{"formula": "titanium disilicide (TiSi2)", "sg": "Cmcm", "case": "S_i diffusion, (010)-plane migration, highest saddle, S onto a Si site with Si pushed out, S neighbouring 3 Si and 1 Ti, Si displaced from lattice positions", "xc": "DFT (r2SCAN)", "partial charge on sulfur from Bader analysis [e]": -1.74, "S Bader volume [Å^3]": 17.2}
{"formula": "germanium (Ge)", "case": "S_Ge–B_Ge pair, at the measured lattice, charge +1, atom: S with 3 Ge at 2.43 Å and 1 B at 3.10 Å, part of the defect", "xc": "DFT (r2SCAN)", "QTAIM atomic charge of S in the ground state [e]": -0.75}
{"formula": "tantalum metal (Ta)", "sg": "P42/mnm", "case": "S_i diffusion, at the energy maximum along the 3D migration pathway, S 7-fold coordinated by Ta, host Ta pushed off regular sites", "xc": "DFT (r2SCAN)", "partial charge on sulfur from Bader analysis [e]": -1.56, "S Bader volume [Å^3]": 16.0}
{"formula": "2H-molybdenum(IV) sulfide", "case": "Ti_Mo–F_S pair, polytype 2H, measured unit-cell dimensions, charge q = -1", "xc": "DFT (r2SCAN)", "average Bader charge of 2 S atoms 3.4 Å from the defect center [e]": -0.65, "average Bader charge of 2 Mo atoms 4.0 Å from the defect center [e]": 1.24, "average Bader charge of 2 S atoms 4.1 Å from the defect center [e]": -0.65}
{"formula": "zincblende zinc(II) sulfide", "case": "H_i–V_Zn pair, net charge -1 e", "xc": "DFT (r2SCAN)", "remark": "leaves out electrons in basins with no nucleus", "q_Bader(S) for one atom 1.9 Å from the defect center [e]": -0.49, "average Bader charge of 3 S atoms 2.5 Å from the defect center [e]": -0.91, "average Bader charge of 3 Zn atoms 3.4 Å from the defect center [e]": 0.94, "average Bader charge of 6 Zn atoms 3.8 Å from the defect center [e]": 0.93, "average Bader charge of 3 Zn atoms 4.2 Å from the defect center [e]": 0.93}
{"formula": "TiO2(001) (anatase, hydroxylated, terminal OH at 4.7 nm⁻²)", "case": "S atom (bonded to H and C, and to Ti of the surface) of intact adsorbed MeSH, surface concentration Γ = 0.78 nm⁻²", "xc": "r2SCAN on r2SCAN+rVV10 geometries", "remark": "the real surface's full reconstruction is left out", "Q_Bader of S (ground state) [e]": 0.11, "Bader charge on S in the core-hole state, including the charge of the hole [e]": -0.02, "number of electrons gained by the adsorbate on core-hole formation from Bader analysis, which overestimates the charge transfer": 0.20}
{"formula": "bare (110) face of In0.5Ga0.5As", "case": "S atom (bonded to H and C, and to Ga of the surface) of intact adsorbed EtSH, surface concentration Γ = 0.69 nm⁻²", "xc": "r2SCAN on r2SCAN+rVV10 geometries", "remark": "the alloy is an ordered stand-in", "Q_Bader of S (ground state) [e]": -0.08, "Bader charge on S in the core-hole state, including the charge of the hole [e]": -0.14, "number of electrons gained by the adsorbate on core-hole formation from Bader analysis, which overestimates the charge transfer": 0.40}
{"formula": "an extra S atom in amorphous WSi2", "case": "in one cell, at the highest saddle of the easiest endless path, with nearby atoms Si 2.11, Si 2.13, W 2.31 Å away", "xc": "DFT (r2SCAN)", "remark": "a learned potential made the glass", "AIM charge of S [e]": -1.44, "approximate partial atomic volume of sulfur [Å^3]": 24.9, "displacement of the most displaced host atom (Si) [angstrom]": 1.20}